Calculated properties

PBEsol predicts that orthorhombic HfRh2Zn [Pmmm] has a Voigt–Reuss–Hill shear modulus of 49.75 GPa, an aggregate Young's modulus Y (VRH) of 137.7 GPa and an isotropic Poisson ratio (VRH) of 0.384.

PBEsol gives Cd3Hg2ZnS6 [P3m1] a Voigt–Reuss–Hill shear modulus of 17.95 GPa, an aggregate Young's modulus Y (VRH) of 49.14 GPa, a C11 of 84.62 GPa, a C12 of 51.16 GPa and a C13 of 46.38 GPa.

PET-OMAD-S (machine-learned potential) predicts that BaLi2AlS4 [I222] has a Voigt–Reuss–Hill shear modulus of 12.59 GPa, an aggregate Young's modulus Y (VRH) of 34.35 GPa, an isotropic Poisson ratio (VRH) of 0.364, a speed of sound (longitudinal, polycrystalline) of 4.482 km s⁻¹, a polycrystalline shear wave velocity of 2.073 km s⁻¹ and a θD^el of 249.2 K.

PET-OMat-S (machine-learned potential) predicts that cubic Ba2TiFeO6 [Fm-3m] has a Voigt–Reuss–Hill shear modulus of 71.09 GPa, an aggregate Young's modulus Y (VRH) of 180.7 GPa, a C11 of 198.8 GPa, a C12 of 98.04 GPa, a C44 of 89.55 GPa and an isotropic Poisson ratio (VRH) of 0.271.

PET-MAD-S 1.6 (machine-learned potential) predicts that orthorhombic Li3VS2Se2 [Cmm2] has a Voigt–Reuss–Hill shear modulus of 5.41 GPa, an aggregate Young's modulus Y (VRH) of 14.24 GPa, an isotropic Poisson ratio (VRH) of 0.315, a speed of sound (longitudinal, polycrystalline) of 2.994 km s⁻¹, a polycrystalline shear wave velocity of 1.555 km s⁻¹ and a θD^el of 172.2 K.

SG4 predicts that tetragonal Cs2Rb2OAt2 [I4/mmm] has a Voigt–Reuss–Hill shear modulus of 3.91 GPa, an aggregate Young's modulus Y (VRH) of 10.23 GPa, a C11 of 20.79 GPa, a C12 of 5.99 GPa and a C13 of 3.29 GPa.

PET-MAD-S 1.6 (machine-learned potential) gives tetragonal Ba4Mg4Cu3Ag [I4mm] a Voigt–Reuss–Hill shear modulus of 12.86 GPa, an aggregate Young's modulus Y (VRH) of 33.18 GPa, a maximum zone-centre vibrational frequency of the computational cell of 236.6 1/cm, an isotropic Poisson ratio (VRH) of 0.290, a speed of sound (longitudinal, polycrystalline) of 3.166 km s⁻¹ and a polycrystalline shear wave velocity of 1.721 km s⁻¹.

rVV10 gives trigonal HfPt2S2Se4 [P3m1] a Voigt–Reuss–Hill shear modulus of 26.38 GPa, an aggregate Young's modulus Y (VRH) of 65.94 GPa, a C11 of 140.7 GPa, a C12 of 40.07 GPa, a C13 of 22.92 GPa and a C33 of 35.49 GPa.